| Compound | Symmetry | Method | Remark | Result |
|---|---|---|---|---|
| Ba1 Li2 Nb2 O7 | C2/m | r²SCAN | - | hull distance 18 meV atom⁻¹; cohesive energy 6.07 eV/atom; mass per unit volume 5.17 g/cc |
| Ga1 Ni12 Sn3 | P4/mmm | r²SCAN | - | EFG tensor eigenvalue V$_{zz}$ for Ga -0.02 ×10²¹ V/m² |
| F10 Mg1 Zr2 | C2/c | r2SCAN shifted to the HSE06 gap | - | refractive index in the long-wavelength limit 1.50; electronic part of the relative permittivity (ε$_{el}$) 2.26; n(589 nm) 1.51; long-wavelength birefringence 0.025; Δn at 589 nm 0.026; Abbe coefficient 79 |
| B1 Ir2 Zn2 | Cmcm | r²SCAN | metallic, and in good metals electrons carry most of the heat | ratio of bulk to shear moduli (K/G) 2.59; speed of longitudinal sound waves 4.88 km s⁻¹; sound velocity v$_T$ (shear mode) 2.46 km s⁻¹; v$_m$ 2.76 km s⁻¹; Debye temperature θ$_D$ 353 K; amorphous limit of the lattice thermal conductivity 1.0 W m⁻¹ K⁻¹ |
| Ag1 Au2 Pt3 | P$\bar{3}$m1 | r²SCAN | - | average Bader volume of Pt 16.8 Å³; average Bader volume of Ag 14.7 Å³; average Bader volume of Au 16.0 Å³ |
| C$_5$H$_4$BF$_3$N$_2$O$_3$ | Pca2$_1$ | r2SCAN+rVV10 | - | formation enthalpy -0.77 eV/atom |
| K1 S4 Tl1 | P1 | r2SCAN+rVV10 | - | CBM effective mass 0.28 m0 |
| Cu2 La3 O8 Sr1 | Amm2 | r²SCAN | - | density of states at the Fermi energy 0.060 per eV per atom |